A surface Hf atom (bonded to 6 O, and to Cl of the adsorbate; 1.3 Å below the adsorbate-free surface's top heavy atom; one of 2 alike) beside reacted Cl2 (split into Cl (on O) and Cl (on Hf)) on bare monoclinic HfO2(-111) (coverage 0.76 per nm²) was studied in r2SCAN ΔSCF on r2SCAN+rVV10 geometries (remark: its lab check passed, but had no case like this; other products may be lower; less sure for a transition metal in a compound), where its core-level Hf 4f7/2 binding-energy shift (relative to the substrate's own line) equals 0.15 eV, its initial-state part of the Hf 4f7/2 shift (relative to the substrate's own line) equals 0.11 eV and its final-state (screening) part of the Hf 4f7/2 shift (relative to the substrate's own line) equals 0.04 eV.